compound; symmetry; system; method; remark; surface formation energy [J/m²]
Ta3WRu2; Imma; (001) surface, 20.1 Å film; HISS; doubtful: it includes the strain energy of another functional's geometry; 3.38
monoclinic Mg2HfO4 (100); C2/m; 10.6 Å thick; SevenNet-0 (machine-learned potential); -; 0.64
monoclinic Hf2Ta2C3 (001); C2/m; 10.6 Å thick; SCAN+rVV10; doubtful: it includes the strain energy of another functional's geometry; 2.73
monoclinic Cr4Fe (010); C2/m; 8.0 Å thick; MEAM (force field); -; 2.27
tetragonal Hf2IrCo2 (100); P4/mbm; 9.9 Å thick; r2SCAN meta-GGA; doubtful: the reference from which the result counts may be unsound; 1.94
tetragonal BaMgCu (101); P4/nmm; 7.8 Å thick; DFT (PBEsol); -; 0.65
triclinic AuGaTe3 (010); P-1; 6.4 Å thick; HISS; doubtful: it includes the strain energy of another functional's geometry; 0.10
tetragonal VAu3 (100); P4/nmm; 9.3 Å thick; r2SCAN meta-GGA; -; 1.19
orthorhombic GaAl4P2As3 (100); Imm2; 4.0 Å thick; HSE06 hybrid DFT; -; 0.67
LiHTe; Pmc21; (110) surface, 7.4 Å film; DFT (PBEsol); -; 0.16
tetragonal CdZn4S4Se (100); I-4m2; 7.8 Å thick; HSE06 hybrid DFT; -; 0.41
L12 Pt3Sn (311); -; 7.2 Å thick; DFT-LDA; doubtful: it includes the strain energy of another functional's geometry; 1.90
CrTaC2; P4/mmm; (110) surface, 4.3 Å film; HISS; doubtful: it includes the strain energy of another functional's geometry; 2.21
Pt2PdNi6; P42/mnm; (100) surface, 11.5 Å film; r2SCAN meta-GGA; -; 2.28
rhombohedral Cr3Fe (0001); R-3m; 4.8 Å thick; DFT (PBEsol); -; 3.47
orthorhombic CdZnO2 (010); Pna2_1; 13.7 Å thick; MACE-MPA-0+D3(BJ) (machine-learned potential); -; 1.04
cubic Ca2NF (001); Fd-3m; 9.9 Å thick; r2SCAN+D3(BJ); -; 0.87
SrAu3; R-3m; (11-20) surface, 4.7 Å film; PET-OMat-S (machine-learned potential); -; 0.61
Ca2PdAl3; P63/mmc; (10-10) surface, 14.5 Å film; r2SCAN meta-GGA; -; 0.87
Ti6In2N; P-3m1; (10-10) surface, 10.2 Å film; DFT (PBEsol); -; 1.76
monoclinic Ba3MoO6 (010); C2/m; 6.0 Å thick; HSE06 hybrid DFT; -; 0.50
tetragonal NiGe (001); P4/nmm; 4.8 Å thick; HSEsol+SOC; doubtful: it includes the strain energy of another functional's geometry; 1.36
tetragonal CaZrP (100); P4/nmm; 10.2 Å thick; DFT (PBEsol); -; 1.31
tetragonal LaCoBC (100); P4/nmm; 9.3 Å thick; r2SCAN meta-GGA; doubtful: it includes the strain energy of another functional's geometry; 1.36
triclinic Sc2GeTe4 (001); P-1; 12.8 Å thick; HSE03+SOC; doubtful: it includes the strain energy of another functional's geometry; 0.84
orthorhombic CaBi2O4 (110); Fdd2; 8.2 Å thick; r2SCAN meta-GGA; doubtful: it includes the strain energy of another functional's geometry; 0.25
tetragonal Ag3Cu7 (110); P4/mmm; 6.0 Å thick; HSE06 hybrid DFT; doubtful: it includes the strain energy of another functional's geometry; 1.13
monoclinic Au6Ag2In (100); C2/m; 8.7 Å thick; DFT-LDA; doubtful: it includes the strain energy of another functional's geometry; 1.53
tetragonal ScHfCo2 (110); P4/mmm; 4.4 Å thick; DFT (PBEsol); -; 1.79
orthorhombic PbBrI (110); Pnma; 10.0 Å thick; r2SCAN meta-GGA; -; 0.21
tetragonal AlSnS2 (100); I4/mcm; 15.6 Å thick; DFT (PBEsol); -; 0.12
TiMo2Al; F-43m; (110) surface, 11.0 Å film; DFT (PBEsol); -; 2.26